First-principles data

TaMoZn₄ (F4̄3m), on the lattice of ZrMoZn4; revTPSS; DOS within ~0.2 eV of E_F: 0.429 states/eV per atom
Cs₂Ga₂Bi₂O (C2/m); SevenNet-l3i5 (machine-learned potential); arithmetic mean of the Voigt and Reuss shear moduli: 8.15 GPa; VRH-averaged elastic modulus E: 19.99 GPa; ω_max(Γ) of the simulation cell: 615.4 cm^-1; Poisson's ratio (Voigt–Reuss–Hill average): 0.226; longitudinal wave velocity of the polycrystalline aggregate: 2.043 km/s; transverse wave speed c_T in a polycrystalline solid: 1.216 km/s
orthorhombic Ag₃Sn, -1% biaxial strain in the (001) plane; HSE06; calculated bandgap energy: 0.00 eV; vs measured: unstrained Ag3Sn (Pmmn): band gap 0 eV (a metal, no gap)
CsRb₂Au₃Sb₂ (R3̄m), on the lattice of CsRb2Au3As2; r2SCAN; ε(0): 11.9